DFT results

HSE06 at r2SCAN's lattice gives a $\mathrm{Si_{i}}$ center in β-Si$_{3}$N$_{4}$ (S$_{6}$-symmetric defect with net charge +1) a mean Si–N distance (defect Si to 6 N neighbours) of 2.520 Å.